1. ScRhIn5 in P4/mmm, neutral H interstitial, 28-atom cell: r2SCAN meta-GGA maximum atomic displacement in the host lattice 0.175 angstrom
2. La8GeTe4S3 in R-3m, neutral point defect Te_{i}, 32 atoms per supercell: r2SCAN meta-GGA maximum atomic displacement in the host lattice 2.632 angstrom
3. BaPtAuAs2 in P4/nmm, neutral point defect N_{i}, 30 atoms per supercell: r2SCAN meta-GGA maximum atomic displacement in the host lattice 0.759 angstrom
4. CdGa2Se2Te2 in P1, neutral F interstitial, 35-atom cell: r2SCAN meta-GGA maximum atomic displacement in the host lattice 0.527 angstrom
5. HfTa5W6 in C2/m, neutral O interstitial, 24-atom cell: r2SCAN meta-GGA maximum atomic displacement in the host lattice 0.301 angstrom
6. HfTa3Nb2N6 in P3m1, neutral point defect N_{i}, 48 atoms per supercell: r2SCAN meta-GGA maximum atomic displacement in the host lattice 0.646 angstrom
7. Mg2Pt5Sb in Pbam, neutral point defect He_{i}, 32 atoms per supercell: r2SCAN meta-GGA maximum atomic displacement in the host lattice 0.554 angstrom
8. CsMnBiCl6 in P312, neutral point defect Cs_{i}, 27 atoms per supercell: DFT (PBEsol) maximum atomic displacement in the host lattice 0.578 angstrom
9. NbRhCo4 in F-43m, neutral point defect H_{i}, 24 atoms per supercell: DFT (PBEsol) maximum atomic displacement in the host lattice 0.149 angstrom
10. Y3PtZn2 in P-3m1, neutral H interstitial, 36-atom cell: r2SCAN meta-GGA maximum atomic displacement in the host lattice 0.121 angstrom
11. scheelite-type BaWO4 in I41/a, neutral O interstitial, 24-atom cell: r2SCAN meta-GGA maximum atomic displacement in the host lattice 0.803 angstrom
12. SrMg2In9 in P4/mmm, neutral point defect C_{i}, 24 atoms per supercell: r2SCAN meta-GGA maximum atomic displacement in the host lattice 0.104 angstrom
13. InSb2Se3 in P-3m1, neutral point defect Sb_{i}, 48 atoms per supercell: r2SCAN+D3(BJ) maximum atomic displacement in the host lattice 0.535 angstrom
14. CdO in Pmmn, neutral point defect V_{Cd} (site 2 of 2), 24 atoms per supercell: r2SCAN meta-GGA (remark: doubtful) maximum atomic displacement in the host lattice 0.987 angstrom
15. TaTi2C2Si in P-3m1, neutral point defect C_{i}, 48 atoms per supercell: r2SCAN meta-GGA maximum atomic displacement in the host lattice 0.078 angstrom
16. Pb4CdS5 in Immm, neutral point defect Pb_{i}, 30 atoms per supercell: r2SCAN meta-GGA maximum atomic displacement in the host lattice 1.103 angstrom
17. YInAl2N4 in I-4, neutral point defect O_{i}, 40 atoms per supercell: HSE06 hybrid DFT maximum atomic displacement in the host lattice 0.649 angstrom
18. Li2MnSnSe4 in I-4, neutral point defect Se_{i}, 32 atoms per supercell: r2SCAN meta-GGA maximum atomic displacement in the host lattice 0.952 angstrom
19. Pt6ZnSb in P4/mmm, neutral point defect C_{i}, 32 atoms per supercell: r2SCAN meta-GGA maximum atomic displacement in the host lattice 0.426 angstrom
20. Ta5CrC6 in P-1, neutral point defect C_{i}, 36 atoms per supercell: r2SCAN meta-GGA maximum atomic displacement in the host lattice 0.250 angstrom
21. HfPd9Bi2 in P4/mmm, neutral Bi interstitial, 24-atom cell: r2SCAN meta-GGA maximum atomic displacement in the host lattice 0.886 angstrom
22. La2Ir4AlSn3 in P-4m2, neutral point defect H_{i}, 30 atoms per supercell: r2SCAN meta-GGA maximum atomic displacement in the host lattice 0.118 angstrom
23. W2Rh3Co3 in P-6m2, neutral point defect H_{i}, 24 atoms per supercell: DFT (PBEsol) maximum atomic displacement in the host lattice 0.049 angstrom
24. Bi3SbS3Te3 in Cm, neutral point defect Cu_{i}, 30 atoms per supercell: r2SCAN+D3(BJ) maximum atomic displacement in the host lattice 0.164 angstrom